Simulation summary

Task: estimate the LAK + Boltzmann transport with a constant mean free path result for Ba3Cd2Sb4 (space group C2/m) (r2SCAN structure, axes b < c < a) (remark: the same calculation in r2SCAN missed its lab check; without dispersion, so weakly bound layers or chains may lie too far apart; its Fermi surface is small, so slight doping could change this greatly; so anisotropic that a polycrystal's value can lie far from the mean).
Answer: directionally averaged low-field Hall coefficient R0 at T = 295 K 108 ×10⁻¹⁰ m³/C

Q: What does HSE06 + Boltzmann transport with a constant relaxation time give for CuGeTi (space group Pnma) (r2SCAN structure, axes b < a < c) (remark: the same calculation in r2SCAN missed its lab check on Hall coefficients for a constant mean free path)?
A: The ordinary low-field Hall coefficient RH for B ∥ a at 295 K (negative for electrons) is 0.086 ×10⁻¹⁰ m³/C, the ordinary RH at 295 K (H ∥ b, low-field limit, negative if electron-like) is 5.54 ×10⁻¹⁰ m³/C, the 295 K low-field ordinary Hall coefficient (B along c, electrons negative, holes positive) is 4.97 ×10⁻¹⁰ m³/C and the directionally averaged low-field Hall coefficient R0 at T = 295 K is 3.53 ×10⁻¹⁰ m³/C.

Q: What does PBEsol + Boltzmann transport with a constant relaxation time give for Cu2LaMg (space group P6_3/mmc) (r2SCAN structure) (remark: the same calculation in r2SCAN missed its lab check on Hall coefficients for a constant mean free path; so anisotropic that a polycrystal's value can lie far from the mean)?
A: The ordinary low-field Hall coefficient RH for B ∥ a at 295 K (negative for electrons) is 2.07 ×10⁻¹⁰ m³/C, the 295 K low-field ordinary Hall coefficient (B along c, electrons negative, holes positive) is 1.26 ×10⁻¹⁰ m³/C and the directionally averaged low-field Hall coefficient R0 at T = 295 K is 1.80 ×10⁻¹⁰ m³/C.

Task: estimate the r2SCAN + spin-orbit coupling + Boltzmann transport with a constant relaxation time result for Al4C6Zr3 (space group R-3m) (r2SCAN structure) (remark: the same calculation in r2SCAN missed its lab check on Hall coefficients for a constant mean free path; a component's sign depends on the scattering that is assumed; may not be converged; so anisotropic that a polycrystal's value can lie far from the mean).
Answer: ordinary low-field Hall coefficient RH for B ∥ a at 295 K (negative for electrons) 1.85 ×10⁻¹⁰ m³/C, 295 K low-field ordinary Hall coefficient (B along c, electrons negative, holes positive) -2.74 ×10⁻¹⁰ m³/C and directionally averaged low-field Hall coefficient R0 at T = 295 K 0.320 ×10⁻¹⁰ m³/C

Q: What does r2SCAN + spin-orbit coupling + Boltzmann transport with a constant mean free path give for CaPPt (space group Pmc2_1) (r2SCAN structure, axes a < c < b) (remark: the same calculation in r2SCAN missed its lab check; its Fermi surface is small, so slight doping could change this greatly; it has a gap, or nearly one, in some functional, so may be no metal; a component's sign depends on the scattering that is assumed; so anisotropic that a polycrystal's value can lie far from the mean)?
A: The ordinary low-field Hall coefficient RH for B ∥ a at 295 K (negative for electrons) is 110 ×10⁻¹⁰ m³/C, the ordinary RH at 295 K (H ∥ b, low-field limit, negative if electron-like) is 17.8 ×10⁻¹⁰ m³/C, the 295 K low-field ordinary Hall coefficient (B along c, electrons negative, holes positive) is -135 ×10⁻¹⁰ m³/C and the directionally averaged low-field Hall coefficient R0 at T = 295 K is -2.42 ×10⁻¹⁰ m³/C.

Q: What does r2SCAN + Boltzmann transport with a constant relaxation time give for AuSbTl (space group Pna2_1) (r2SCAN structure, axes c < a < b) (remark: this method missed its lab check on Hall coefficients for a constant mean free path; without dispersion, so weakly bound layers or chains may lie too far apart; so anisotropic that a polycrystal's value can lie far from the mean)?
A: The ordinary low-field Hall coefficient RH for B ∥ a at 295 K (negative for electrons) is 29.1 ×10⁻¹⁰ m³/C, the ordinary RH at 295 K (H ∥ b, low-field limit, negative if electron-like) is 22.6 ×10⁻¹⁰ m³/C, the 295 K low-field ordinary Hall coefficient (B along c, electrons negative, holes positive) is 21.9 ×10⁻¹⁰ m³/C and the directionally averaged low-field Hall coefficient R0 at T = 295 K is 24.5 ×10⁻¹⁰ m³/C.

Q: What does LAK + Boltzmann transport with a constant mean free path give for Hf2Ge (space group I4/mcm) (r2SCAN structure) (remark: the same calculation in r2SCAN missed its lab check; so anisotropic that a polycrystal's value can lie far from the mean)?
A: The ordinary low-field Hall coefficient RH for B ∥ a at 295 K (negative for electrons) is 0.720 ×10⁻¹⁰ m³/C, the 295 K low-field ordinary Hall coefficient (B along c, electrons negative, holes positive) is 13.2 ×10⁻¹⁰ m³/C and the directionally averaged low-field Hall coefficient R0 at T = 295 K is 4.87 ×10⁻¹⁰ m³/C.

Task: estimate the PBEsol + Boltzmann transport with a constant relaxation time result for Sn3ZnZr5 (space group P6_3/mcm) (r2SCAN structure) (remark: the same calculation in r2SCAN missed its lab check on Hall coefficients for a constant mean free path; so anisotropic that a polycrystal's value can lie far from the mean).
Answer: ordinary low-field Hall coefficient RH for B ∥ a at 295 K (negative for electrons) -2.71 ×10⁻¹⁰ m³/C, 295 K low-field ordinary Hall coefficient (B along c, electrons negative, holes positive) 13.5 ×10⁻¹⁰ m³/C and directionally averaged low-field Hall coefficient R0 at T = 295 K 2.69 ×10⁻¹⁰ m³/C

Q: What does LAK + Boltzmann transport with a constant relaxation time give for MgZn2-type KPb2 (r2SCAN structure) (remark: the same calculation in r2SCAN missed its lab check on Hall coefficients for a constant mean free path)?
A: The ordinary low-field Hall coefficient RH for B ∥ a at 295 K (negative for electrons) is -3.56 ×10⁻¹⁰ m³/C, the 295 K low-field ordinary Hall coefficient (B along c, electrons negative, holes positive) is 0.729 ×10⁻¹⁰ m³/C and the directionally averaged low-field Hall coefficient R0 at T = 295 K is -2.13 ×10⁻¹⁰ m³/C.

Q: What does HSE06 + Boltzmann transport with a constant relaxation time give for TaNi2Te2 (space group Pnma) (r2SCAN structure, axes b < a < c) (remark: the same calculation in r2SCAN missed its lab check on Hall coefficients for a constant mean free path; without dispersion, so weakly bound layers or chains may lie too far apart; the mean Hall coefficient's sign depends on the scattering that is assumed; so anisotropic that a polycrystal's value can lie far from the mean; numerically unsure, as it hardly conducts in one direction)?
A: The ordinary low-field Hall coefficient RH for B ∥ a at 295 K (negative for electrons) is 1.45 ×10⁻¹⁰ m³/C, the ordinary RH at 295 K (H ∥ b, low-field limit, negative if electron-like) is -5.79 ×10⁻¹⁰ m³/C, the 295 K low-field ordinary Hall coefficient (B along c, electrons negative, holes positive) is 6.44 ×10⁻¹⁰ m³/C and the directionally averaged low-field Hall coefficient R0 at T = 295 K is 0.699 ×10⁻¹⁰ m³/C.

Q: What does r2SCAN + Boltzmann transport with a constant mean free path give for BaGe3Mg4 (space group P4/mmm) (r2SCAN structure) (remark: this method missed its lab check; its Fermi surface is small, so slight doping could change this greatly; the mean Hall coefficient's sign depends on the scattering that is assumed)?
A: The ordinary low-field Hall coefficient RH for B ∥ a at 295 K (negative for electrons) is 134 ×10⁻¹⁰ m³/C, the 295 K low-field ordinary Hall coefficient (B along c, electrons negative, holes positive) is -51.0 ×10⁻¹⁰ m³/C and the directionally averaged low-field Hall coefficient R0 at T = 295 K is 72.3 ×10⁻¹⁰ m³/C.

Task: estimate the LAK + Boltzmann transport with a constant relaxation time result for PtSiZr (space group Pnma) (r2SCAN structure, axes b < a < c) (remark: the same calculation in r2SCAN missed its lab check on Hall coefficients for a constant mean free path; the mean Hall coefficient's sign depends on the scattering that is assumed).
Answer: ordinary low-field Hall coefficient RH for B ∥ a at 295 K (negative for electrons) -189 ×10⁻¹⁰ m³/C, ordinary RH at 295 K (H ∥ b, low-field limit, negative if electron-like) 40.7 ×10⁻¹⁰ m³/C, 295 K low-field ordinary Hall coefficient (B along c, electrons negative, holes positive) 34.3 ×10⁻¹⁰ m³/C and directionally averaged low-field Hall coefficient R0 at T = 295 K -38.0 ×10⁻¹⁰ m³/C

Q: What does r2SCAN + Boltzmann transport with a constant relaxation time give for In3Pt2 (space group P-3m1) (r2SCAN structure) (remark: this method missed its lab check on Hall coefficients for a constant mean free path)?
A: The ordinary low-field Hall coefficient RH for B ∥ a at 295 K (negative for electrons) is 4.99 ×10⁻¹⁰ m³/C, the 295 K low-field ordinary Hall coefficient (B along c, electrons negative, holes positive) is 5.34 ×10⁻¹⁰ m³/C and the directionally averaged low-field Hall coefficient R0 at T = 295 K is 5.10 ×10⁻¹⁰ m³/C.

Task: estimate the HSE06 + Boltzmann transport with a constant relaxation time result for BPd4Sr (space group Pnma) (r2SCAN structure, axes b < a < c) (remark: the same calculation in r2SCAN missed its lab check on Hall coefficients for a constant mean free path; the mean Hall coefficient's sign depends on the scattering that is assumed; so anisotropic that a polycrystal's value can lie far from the mean).
Answer: ordinary low-field Hall coefficient RH for B ∥ a at 295 K (negative for electrons) 3.09 ×10⁻¹⁰ m³/C, ordinary RH at 295 K (H ∥ b, low-field limit, negative if electron-like) -5.16 ×10⁻¹⁰ m³/C, 295 K low-field ordinary Hall coefficient (B along c, electrons negative, holes positive) -10.5 ×10⁻¹⁰ m³/C and directionally averaged low-field Hall coefficient R0 at T = 295 K -4.20 ×10⁻¹⁰ m³/C

Task: estimate the PBEsol + Boltzmann transport with a constant relaxation time result for BaLi2Si (space group Pmmn) (r2SCAN structure, axes a < c < b) (remark: the same calculation in r2SCAN missed its lab check on Hall coefficients for a constant mean free path; the mean Hall coefficient's sign depends on the scattering that is assumed; so anisotropic that a polycrystal's value can lie far from the mean).
Answer: ordinary low-field Hall coefficient RH for B ∥ a at 295 K (negative for electrons) -55.3 ×10⁻¹⁰ m³/C, ordinary RH at 295 K (H ∥ b, low-field limit, negative if electron-like) -54.5 ×10⁻¹⁰ m³/C, 295 K low-field ordinary Hall coefficient (B along c, electrons negative, holes positive) 83.7 ×10⁻¹⁰ m³/C and directionally averaged low-field Hall coefficient R0 at T = 295 K -8.74 ×10⁻¹⁰ m³/C

Task: estimate the r2SCAN + Boltzmann transport with a constant relaxation time result for BaTl4 (space group C2/m) (r2SCAN structure, axes b < c < a) (remark: this method missed its lab check on Hall coefficients for a constant mean free path).
Answer: directionally averaged low-field Hall coefficient R0 at T = 295 K 2.57 ×10⁻¹⁰ m³/C

Q: What does r2SCAN + spin-orbit coupling + Boltzmann transport with a constant relaxation time give for Hg2Na (space group P6/mmm) (r2SCAN structure) (remark: the same calculation in r2SCAN missed its lab check on Hall coefficients for a constant mean free path; the lattice has imaginary phonons at 295 K in one or more functionals; a component's sign depends on the scattering that is assumed)?
A: The ordinary low-field Hall coefficient RH for B ∥ a at 295 K (negative for electrons) is -0.311 ×10⁻¹⁰ m³/C, the 295 K low-field ordinary Hall coefficient (B along c, electrons negative, holes positive) is 0.204 ×10⁻¹⁰ m³/C and the directionally averaged low-field Hall coefficient R0 at T = 295 K is -0.140 ×10⁻¹⁰ m³/C.

Q: What does HSE06 + Boltzmann transport with a constant relaxation time give for As2Ni4Sc (space group P4_2/mnm) (r2SCAN structure) (remark: the same calculation in r2SCAN missed its lab check on Hall coefficients for a constant mean free path; the mean Hall coefficient's sign depends on the scattering that is assumed; so anisotropic that a polycrystal's value can lie far from the mean)?
A: The ordinary low-field Hall coefficient RH for B ∥ a at 295 K (negative for electrons) is 0.327 ×10⁻¹⁰ m³/C, the 295 K low-field ordinary Hall coefficient (B along c, electrons negative, holes positive) is 3.84 ×10⁻¹⁰ m³/C and the directionally averaged low-field Hall coefficient R0 at T = 295 K is 1.50 ×10⁻¹⁰ m³/C.

Q: What does HSE06 + Boltzmann transport with a constant relaxation time give for pyrite-type palladium diantimonide (r2SCAN structure) (remark: the same calculation in r2SCAN missed its lab check on Hall coefficients for a constant mean free path)?
A: The normal Hall coefficient at 295 K (low field, negative for n-type conduction) is 0.584 ×10⁻¹⁰ m³/C.

Q: What does PBEsol + Boltzmann transport with a constant mean free path give for half-Heusler HfRuSb (r2SCAN structure) (remark: the same calculation in r2SCAN missed its lab check)?
A: The normal Hall coefficient at 295 K (low field, negative for n-type conduction) is 2.23 ×10⁻¹⁰ m³/C.

Task: estimate the PBEsol + Boltzmann transport with a constant mean free path result for Ca5Ge3 (space group I4/mcm) (r2SCAN structure) (remark: the same calculation in r2SCAN missed its lab check; the structure isn't fully relaxed; a component's sign depends on the scattering that is assumed).
Answer: ordinary low-field Hall coefficient RH for B ∥ a at 295 K (negative for electrons) 30.7 ×10⁻¹⁰ m³/C, 295 K low-field ordinary Hall coefficient (B along c, electrons negative, holes positive) -42.7 ×10⁻¹⁰ m³/C and directionally averaged low-field Hall coefficient R0 at T = 295 K 6.27 ×10⁻¹⁰ m³/C

Task: estimate the r2SCAN + Boltzmann transport with a constant mean free path result for BPt2 (space group P6_3/mmc) (r2SCAN structure) (remark: this method missed its lab check; the lattice has imaginary phonons at 295 K in one or more functionals).
Answer: ordinary low-field Hall coefficient RH for B ∥ a at 295 K (negative for electrons) 1.33 ×10⁻¹⁰ m³/C, 295 K low-field ordinary Hall coefficient (B along c, electrons negative, holes positive) 0.758 ×10⁻¹⁰ m³/C and directionally averaged low-field Hall coefficient R0 at T = 295 K 1.14 ×10⁻¹⁰ m³/C

Q: What does PBEsol + Boltzmann transport with a constant mean free path give for C15 LuNi2 (r2SCAN structure) (remark: the same calculation in r2SCAN missed its lab check)?
A: The normal Hall coefficient at 295 K (low field, negative for n-type conduction) is 1.06 ×10⁻¹⁰ m³/C.

Task: estimate the PBEsol + Boltzmann transport with electron-phonon scattering result for CrB-type scandium monosilicide (axes c < a < b) (remark: the same calculation in r2SCAN missed its lab check on Hall coefficients for a constant mean free path; so anisotropic that a polycrystal's value can lie far from the mean).
Answer: ordinary low-field Hall coefficient RH for B ∥ a at 295 K (negative for electrons) 0.535 ×10⁻¹⁰ m³/C, ordinary RH at 295 K (H ∥ b, low-field limit, negative if electron-like) 2.13 ×10⁻¹⁰ m³/C, 295 K low-field ordinary Hall coefficient (B along c, electrons negative, holes positive) 9.04 ×10⁻¹⁰ m³/C, directionally averaged low-field Hall coefficient R0 at T = 295 K 3.90 ×10⁻¹⁰ m³/C and 295 K Hall mobility calculated from directional means (phonon scattering only) 23 cm²/Vs

Q: What does LAK + Boltzmann transport with a constant relaxation time give for SrHg2 (space group Imma) (r2SCAN structure, axes a < b < c) (remark: the same calculation in r2SCAN missed its lab check on Hall coefficients for a constant mean free path; a component's sign depends on the scattering that is assumed)?
A: The ordinary low-field Hall coefficient RH for B ∥ a at 295 K (negative for electrons) is 2.72 ×10⁻¹⁰ m³/C, the ordinary RH at 295 K (H ∥ b, low-field limit, negative if electron-like) is 16.4 ×10⁻¹⁰ m³/C, the 295 K low-field ordinary Hall coefficient (B along c, electrons negative, holes positive) is 1.52 ×10⁻¹⁰ m³/C and the directionally averaged low-field Hall coefficient R0 at T = 295 K is 6.86 ×10⁻¹⁰ m³/C.

Q: What does PBEsol + Boltzmann transport with a constant mean free path give for Nb5Ga3 (space group I4/mcm) (r2SCAN structure) (remark: the same calculation in r2SCAN missed its lab check; a component's sign depends on the scattering that is assumed; may not be converged; so anisotropic that a polycrystal's value can lie far from the mean)?
A: The ordinary low-field Hall coefficient RH for B ∥ a at 295 K (negative for electrons) is 0.418 ×10⁻¹⁰ m³/C, the 295 K low-field ordinary Hall coefficient (B along c, electrons negative, holes positive) is -2.46 ×10⁻¹⁰ m³/C and the directionally averaged low-field Hall coefficient R0 at T = 295 K is -0.540 ×10⁻¹⁰ m³/C.

Task: estimate the r2SCAN + spin-orbit coupling + Boltzmann transport with a constant mean free path result for Pu2C3-type diyttrium tricarbide (r2SCAN structure) (remark: the same calculation in r2SCAN missed its lab check).
Answer: normal Hall coefficient at 295 K (low field, negative for n-type conduction) 12.5 ×10⁻¹⁰ m³/C

Q: What does r2SCAN + spin-orbit coupling + Boltzmann transport with a constant mean free path give for AuCaIn2 (space group Cmcm) (r2SCAN structure, axes a < c < b) (remark: the same calculation in r2SCAN missed its lab check)?
A: The ordinary low-field Hall coefficient RH for B ∥ a at 295 K (negative for electrons) is -3.16 ×10⁻¹⁰ m³/C, the ordinary RH at 295 K (H ∥ b, low-field limit, negative if electron-like) is 2.94 ×10⁻¹⁰ m³/C, the 295 K low-field ordinary Hall coefficient (B along c, electrons negative, holes positive) is 2.44 ×10⁻¹⁰ m³/C and the directionally averaged low-field Hall coefficient R0 at T = 295 K is 0.741 ×10⁻¹⁰ m³/C.

Q: What does HSE06 + Boltzmann transport with a constant relaxation time give for CaZn2 (space group Imma) (r2SCAN structure, axes a < b < c) (remark: the same calculation in r2SCAN missed its lab check on Hall coefficients for a constant mean free path; the mean Hall coefficient's sign depends on the scattering that is assumed)?
A: The ordinary low-field Hall coefficient RH for B ∥ a at 295 K (negative for electrons) is -1.51 ×10⁻¹⁰ m³/C, the ordinary RH at 295 K (H ∥ b, low-field limit, negative if electron-like) is 0.863 ×10⁻¹⁰ m³/C, the 295 K low-field ordinary Hall coefficient (B along c, electrons negative, holes positive) is 2.05 ×10⁻¹⁰ m³/C and the directionally averaged low-field Hall coefficient R0 at T = 295 K is 0.466 ×10⁻¹⁰ m³/C.

Task: estimate the PBEsol + Boltzmann transport with a constant mean free path result for Ba3Bi4Li4 (space group Immm) (r2SCAN structure, axes a < b < c) (remark: the same calculation in r2SCAN missed its lab check; without dispersion, so weakly bound layers or chains may lie too far apart; so anisotropic that a polycrystal's value can lie far from the mean).
Answer: ordinary low-field Hall coefficient RH for B ∥ a at 295 K (negative for electrons) 11.8 ×10⁻¹⁰ m³/C, ordinary RH at 295 K (H ∥ b, low-field limit, negative if electron-like) 116 ×10⁻¹⁰ m³/C, 295 K low-field ordinary Hall coefficient (B along c, electrons negative, holes positive) 20.3 ×10⁻¹⁰ m³/C and directionally averaged low-field Hall coefficient R0 at T = 295 K 49.4 ×10⁻¹⁰ m³/C

Q: What does HSE06 + Boltzmann transport with a constant relaxation time give for Lu3Cu3Ga8 (space group Immm) (r2SCAN structure, axes a < b < c) (remark: the same calculation in r2SCAN missed its lab check on Hall coefficients for a constant mean free path; the mean Hall coefficient's sign depends on the scattering that is assumed)?
A: The ordinary low-field Hall coefficient RH for B ∥ a at 295 K (negative for electrons) is 1.81 ×10⁻¹⁰ m³/C, the ordinary RH at 295 K (H ∥ b, low-field limit, negative if electron-like) is -1.93 ×10⁻¹⁰ m³/C, the 295 K low-field ordinary Hall coefficient (B along c, electrons negative, holes positive) is 11.0 ×10⁻¹⁰ m³/C and the directionally averaged low-field Hall coefficient R0 at T = 295 K is 3.64 ×10⁻¹⁰ m³/C.

Task: estimate the r2SCAN + Boltzmann transport with a constant relaxation time result for Bi3Rh (space group Pnma) (r2SCAN structure, axes b < a < c) (remark: this method missed its lab check on Hall coefficients for a constant mean free path; without dispersion, so weakly bound layers or chains may lie too far apart; the mean Hall coefficient's sign depends on the scattering that is assumed; so anisotropic that a polycrystal's value can lie far from the mean).
Answer: ordinary low-field Hall coefficient RH for B ∥ a at 295 K (negative for electrons) -2.60 ×10⁻¹⁰ m³/C, ordinary RH at 295 K (H ∥ b, low-field limit, negative if electron-like) -0.254 ×10⁻¹⁰ m³/C, 295 K low-field ordinary Hall coefficient (B along c, electrons negative, holes positive) 1.92 ×10⁻¹⁰ m³/C and directionally averaged low-field Hall coefficient R0 at T = 295 K -0.313 ×10⁻¹⁰ m³/C